When the reaction O-H* + SiH3(NsBu2) → O-SiH3* + HNsBu2 (first ligand exchange; NsBu2 = di-sec-butylamido) on non-crystalline SiO2 bearing 4.1 surface OH groups per nm² (1.45 nm² cell) is calculated with transition-state theory on rev-vdW-DF2//r2SCAN+rVV10 (remark: r2SCAN+rVV10 missed its lab check on barriers; one patch of a glass that a learned potential made; the products lie above the transition state), the lg k, k in s⁻¹, for barrier crossing from an intermediate at 100 °C is 11.1, the lg k, k in s⁻¹, for barrier crossing from an intermediate at 200 °C is 11.5, the lg k, k in s⁻¹, for barrier crossing from an intermediate at 300 °C is 11.7 and the lg k, k in s⁻¹, for barrier crossing from an intermediate at 400 °C is 11.9.
We ran transition-state theory on rev-vdW-DF2//r2SCAN+rVV10 on the etch step (*N)3Si(NH2) + HF(g) + NH3(g) → (*N)2SiF(NH2) + *NH + NH3(g) (HF breaking the Si-N back bond, with NH3 as the proton's relay) on a-Si3N4 with 4.3 NH2/nm² and 4.3 NH/nm² (at the Si that starts bonded to N at 1.72, N at 1.75, N at 1.77 and N at 1.77 Å, whose 1.77 Å bond breaks, 1.16 nm² cell) (remark: r2SCAN+rVV10 missed its lab check on barriers; a higher saddle may lie on the way; its edge-sharing tetrahedra may be unusually reactive; one patch of a glass that a learned potential made; one site of one small amorphous model; the barrier may be largely the molecule's release from another site; the surface is metastable, as it has a lower form) and found that its log10 k (k in s⁻¹, reaction from the adsorbed state, 25 °C) is -23.0, its log10 k (k in s⁻¹, reaction from the adsorbed state, 250 °C) is -7.6 and its log10 k (k in s⁻¹, reaction from the adsorbed state, 600 °C) is 0.6.
When the reaction In(CH3)2* → InCH3* + CH3* (decomposition of an adsorbed fragment; the group's CH3 moves to a surface Ge atom that is three or more bonds from its site, and its In atom bonds to a surface Ge atom that is two bonds from its site) at the two atoms of one dimer (Ge-In(CH3)2 and Ge-CH3) on Ge(001) 2×1 surface without co-adsorbates (2.56 nm² cell) is calculated with transition-state theory on rev-vdW-DF2//r2SCAN+rVV10 (remark: r2SCAN+rVV10 missed its lab check on barriers; the reference surface relaxed to a lower form), the common logarithm of the reaction rate constant over the barrier (s⁻¹) at T = 300 °C is 7.3, the common logarithm of the reaction rate constant over the barrier (s⁻¹) at T = 400 °C is 8.0 and the common logarithm of the reaction rate constant over the barrier (s⁻¹) at T = 500 °C is 8.5.